DFT results

* Rh in place of one Al atom 4.1 Å below the Al/Co-terminated CoAl(110) surface: rev-vdW-DF2 height of Rh above the clean surface's top atoms -4.09 Å, displacement of Rh from the lattice site 0.04 Å, distance from Rh to the nearest Co 2.48 Å, distance from Rh to the nearest Al 2.78 Å, Bader charge of Rh -0.79 e, largest displacement of a host atom 0.08 Å